Simulation summary

When thortveitite-type magnesium pyroarsenate (space group C2/m, monoclinic) (+2% [100] uniaxial strain, lateral dimensions fixed) is calculated with PET-OMat-S (machine-learned potential), the energy relative to the unstrained cell is 2.115 meV/atom and the uniaxial stress, positive in tension is 2.722 GPa.